* Bi3GaSe6 (Pnma): r²SCAN+rVV10 density 6.88 g/cm³, energy above competing phases 12 meV/atom, cohesive energy 3.18 eV/atom
* Ba3GaTiN4 (Pnna): r2SCAN meta-GGA density 5.83 g/cm³, energy above competing phases 111 meV/atom, cohesive energy 4.61 eV/atom, states at Fermi level 0.26 per eV per atom
* FePdSnGeS4 (P21/c), spin polarisation off: r²SCAN+rVV10 density 5.63 g/cm³, cohesive energy 4.08 eV/atom
* InNbWN4 (P3m1): r2SCAN meta-GGA density 8.53 g/cm³, energy above competing phases 99 meV/atom, cohesive energy 5.67 eV/atom, states at Fermi level 0.23 per eV per atom